Simulation summary

FIrS [Pmn21, no. 31] was studied in r2SCAN+rVV10, where its mean atomic volume equals 14.6 Å3/atom. Within r²SCAN, AgAl3O5 [P-1, no. 2] is found to have a mean atomic volume of 9.9 Å3/atom. Within r2SCAN+rVV10, O4RuW [P21212, no. 18] is found to have a mean atomic volume of 10.4 Å3/atom. Lu2SnO4 [P21/c] was studied in r2SCAN+rVV10, where its mean atomic volume equals 14.1 Å3/atom.